TiSi2 [Fddd], randomly placed Ge atoms on Si sites, 2.9 per 100 lattice sites, or 4% of the Si sites
functional: PBEsol
typical Ge–Ge nearest-neighbor distance: 4.82 angstrom
typical separation of Ge from its nearest Ti neighbour: 2.55 angstrom
typical separation of Ge from its nearest Si neighbour: 2.57 angstrom
typical Ti–Ti nearest-neighbor distance: 3.18 angstrom
typical separation of Ti from its nearest Si neighbour: 2.54 angstrom
typical Si–Si nearest-neighbor distance: 2.52 angstrom